First-principles data

With r2SCAN on r2SCAN+rVV10 geometries, we obtain for a slab model of the antipolar orthorhombic Pbca Hf₀.₅Zr₀.₅O₂ (001) surface (free-standing, 8 cation layers) (indices defined for lattice constants 10.0, 5.2, 5.1 Å, hafnium and zirconium occupying alternate planes, nothing adsorbed) (remark: not checked against measurements) a surface energy per unit area (mean of both faces) of 1.88 J/m2, an E_rel (reference: bulk monoclinic P21/c) of 426.2 meV per cation, a parent-crystal ΔE vs. bulk monoclinic (P21/c) of 41.3 meV per cation and a magnitude of the vacuum-level step across the film of 0.00 eV.
With DFT-HSE06, we obtain for molecular O₂ trapped interstitially in an amorphous In/Ga/Zn oxide, In:Ga:Zn = 2:1:1 (at a site beside a void where it rests at charge 0 as a triplet O2 molecule, with O bonded to In at 2.54 Å, In at 2.57 Å, and O bonded to no metal, Fermi level at the conduction band minimum, against O2 gas) (remark: a learned potential made the glass; not checked against measurements, and a related check on crystals missed; without dispersion; one site in one model; includes a lasting rearrangement of the glass) a formation energy in charge state -2 of 0.09 eV.
Calculations on polar Pca2₁ Hf₀.₅Zr₀.₅O₂ containing Al on 6.25% of cation sites together with compensating O-site vacancies on 1.56% of O sites (Hf₁₅Zr₁₅Al₂O₆₃ SQS (one configuration), (001) film strained biaxially by 0%, collective polarization reversal, anions crossing the cation planes, Pbcm-mediated) with DFT-PBEsol (remark: not checked against measurements) yield a polarisation switching barrier of 144.9 meV per formula unit, an energy difference between the reversed and initial states at fixed dopant positions of 10.8 meV per formula unit and a half of the polarisation reversal 2P_s along the c-axis of 71.4 μC/cm².
With DFT-PBEsol, we obtain for Nb₅Ga₃ (I4/mcm) (r2SCAN-relaxed structure) an areal ballistic conductance for transport normal to the (001) plane of 0.449 ×10¹⁵ S/m², an areal ballistic conductance for transport normal to the (100) plane of 0.257 ×10¹⁵ S/m², an areal ballistic conductance for transport normal to the (110) plane of 0.257 ×10¹⁵ S/m², an areal ballistic conductance for transport normal to the (101) plane of 0.432 ×10¹⁵ S/m² and an areal ballistic conductance for transport normal to the (111) plane of 0.415 ×10¹⁵ S/m².
Calculations on a Ga atom (bonded to 4 O at 1.81 to 1.89 Å) (the lower in coupling of 2 such) in amorphous mixed oxide of indium, gallium and zinc in the atomic proportions 1:3:2 (pristine structure from quench run 7) with LAK on r2SCAN geometries (remark: such values missed their lab check; a learned potential made the glass) yield a ⁷¹Ga quadrupole coupling constant (C_Q) of -6.6 MHz.
With binary-encounter-Bethe (BEB) theory on Hartree-Fock orbitals with an ωB97M-V threshold, we obtain for gaseous InMe2(NHMe) (name: dimethyl(methylamido)indium) (remark: not checked against measurements) a maximum total electron-impact ionization cross section of 15.7 Å² and an incident electron energy at maximum ionization cross section of 75 eV.
Calculations on an O atom (bonded to 2 In, 1 Ga and 1 Zn; 3.72 Å from the defect) at interstitial H (charge -1; as H on metal; nearest metals Zn at 1.6 Å, Zn at 1.8 Å, Ga at 3.0 Å, Zn at 3.4 Å and Zn at 3.4 Å) in amorphous InGaZnO4 (cooled at 3 K/ps) with DFT-r2SCAN (remark: not checked against measurements; a learned potential made the glass; usually not the lowest form at this charge; includes a lasting rearrangement of the glass; without the cell's charged background, about 0.2 eV higher per unit of positive charge; with the core hole its sign may differ) yield an initial-state O 1s core-level shift (CLS) from the mean O binding energy in the defect-free film of -0.04 eV and an initial-state contribution to the O 1s binding energy shift, referenced to the same atom with no defect present of -0.01 eV.
Calculations on YIr₂Si₂ (I4/mmm) (r2SCAN-relaxed structure) with r2SCAN + Boltzmann transport with a constant relaxation time (remark: this method missed its lab check on Hall coefficients for a constant mean free path) yield an ordinary Hall coefficient R0 at 295 K in a weak field parallel to a (negative for electron-like carriers) of 5.77 ×10⁻¹⁰ m³/C, a weak-field ordinary Hall constant at 295 K for a c-axis field (positive if hole-like) of 4.29 ×10⁻¹⁰ m³/C and a low-field ordinary Hall constant at 295 K, averaged over field directions (positive if hole-like) of 5.28 ×10⁻¹⁰ m³/C.